{"formula": "Al2O3 (amorphous, 7.2 surface OH per nm²)", "case": "Hf atom (bonded to O and 11 C, and to O of the surface) of intact adsorbed Hf(MeCp)2Me(OMe), at a coverage of 0.45/nm²", "xc": "r2SCAN+rVV10", "remark": "one small patch, and a learned potential made the glass; the surface is metastable, as it has a lower form; a bond of the surface opens", "bond length Hf-O [Å]": 2.22, "shortest bond length Hf-C [Å]": 2.30, "longest bond length Hf-C [Å]": 2.60, "bond length Hf-O (to the surface) [Å]": 2.22, "height above the adsorbate-free surface's top heavy atom [Å]": 1.6}
{"formula": "hydroxylated monoclinic ZrO2(-111), with 4.5 bridging OH per nm²", "case": "Hf atom (bonded to O and 11 C, and to O of the surface) of intact adsorbed Hf(MeCp)2Me(OMe), coverage 0.75 per nm²", "xc": "r2SCAN+rVV10", "bond length Hf-O [Å]": 2.22, "shortest bond length Hf-C [Å]": 2.30, "longest bond length Hf-C [Å]": 2.69, "bond length Hf-O (to the surface) [Å]": 2.26, "height above the adsorbate-free surface's top heavy atom [Å]": 2.1}